α-cristobalite SiO2(101) with 4.9 single silanols per nm², reaction Si-O-H* + Sn(NMe2)4 → Si-O-Sn(NMe2)3* + HNMe2 (next cycle's ligand exchange; following O-H* + SiCl4 → O-SiCl3* + HCl and then O-SiCl3* + H2O → O-SiCl2(OH)* + HCl and then O-SiCl2(OH)* + H2O → O-SiCl(OH)2* + HCl and then O-SiCl(OH)2* + H2O → O-Si(OH)3* + HCl; the grafted Si is bonded to one O of the surface), 1.63 nm² cell | r2SCAN+rVV10 | saddle-point distance R(H···N) of the bond formed in the reaction: 1.38 Å | saddle-point distance R(Sn···O) of the bond formed in the reaction: 2.51 Å | TS bond length of the scissile O-H bond: 1.15 Å | TS bond length of the scissile Sn-N bond: 2.11 Å | lower bound on the magnitude of the TS imaginary frequency: 564 cm-1
hydroxylated monoclinic HfO2 (001) with a bridging OH density of 7.6 nm⁻², reaction O-H* + O-Sn(NMe2)3* → (O)2Sn(NMe2)2* + HNMe2 (later ligand exchange; following O-H* + Sn(NMe2)4 → O-Sn(NMe2)3* + HNMe2; the grafted Sn is bonded to two O and one OH of the surface), lateral cell size 1.06 nm² | r2SCAN+rVV10 | saddle-point distance R(H···N) of the bond formed in the reaction: 1.50 Å | TS bond length of the scissile O-H bond: 1.10 Å | TS bond length of the scissile Sn-N bond: 2.17 Å | lower bound on the magnitude of the TS imaginary frequency: 547 cm-1